DFT results

Crystal, Case, Functional, Remark, Thermochemical threshold energy at 0 K [eV]
gas-phase ion-pair formation e⁻ + SeH(iPr) → SeH⁻ + iPr⁺ + e⁻, -, ωB97M-V//ωB97X-D3(BJ), not checked against measurements, 7.69
gas-phase dissociative ionization e⁻ + Mo(allyl)(CO) → Mo(CO)⁺ + allyl + 2 e⁻, -, CCSD(T)//ωB97X-D3(BJ), not checked against measurements; a large triples correction; a ground state's spin is unsure, 9.41
"electron-induced fragmentation of gas-phase PBr into Br⁺, a neutral phosphorus atom and 2 outgoing electrons", -, ωB97M-V//ωB97X-D3(BJ), not checked against measurements, 14.46
dissociative attachment process e + BF2(OH2) → F⁻ + BF(OH2) in the gas phase, -, B2GP-PLYP-D3(BJ)//ωB97X-D3(BJ), "not checked against measurements; a ligand is only loosely held, with no true bond", 1.71
dissociative electron attachment to gas-phase HfF(NH2) producing HfF⁻ and NH2, -, r²SCAN-D4//ωB97X-D3(BJ), not checked against measurements; the spin-orbit correction may lower a closed shell slightly too much, 4.08
dissociative attachment process e + COBr2 → Br⁻ + COBr in the gas phase, -, ωB97M-V//ωB97X-D3(BJ), not checked against measurements, -0.95
electron-impact ion-pair formation from gas-phase BCl2I giving BClI⁺ and Cl⁻, -, PBE0-D3(BJ)//ωB97X-D3(BJ), not checked against measurements, 8.55
gas-phase dissociative electron attachment e⁻ + CH2(SiMe3)2 → (CH3)2SiCH2Si(CH3)3 + CH3⁻, parent molecule: bis(trimethylsilyl)methane, r²SCAN-D4//ωB97X-D3(BJ), not checked against measurements, 3.72
gas-phase dissociative electron attachment e⁻ + Ru(C2Me2)(CO)4 → Ru(CO)4⁻ + MeC≡CMe, C2Me2: 2-butyne, PBE0-D3(BJ)//ωB97X-D3(BJ), not checked against measurements, -0.82
electron-impact ion-pair formation from gas-phase TeF2 giving TeF⁺ and F⁻, -, PBE0-D3(BJ)//ωB97X-D3(BJ), not checked against measurements, 9.48
gas-phase dissociative ionization e⁻ + SiMe(NH2) → SiMe + NH2⁺ + 2 e⁻, -, PBE0-D3(BJ)//ωB97X-D3(BJ), not checked against measurements, 15.48
gas-phase dissociative electron attachment e⁻ + Ru(EtCp)Et(CO) → RuEt(CO) + EtCp⁻, -, r²SCAN-D4//ωB97X-D3(BJ), not checked against measurements, 2.39